compound  space group  functional  energy of mixing from V2WMoS8 and Ti2WMoS8 in the Pmm2 structure [meV/atom]
MoS8TiVW  Pmm2, No. 25  PBE+D3(BJ)  2.775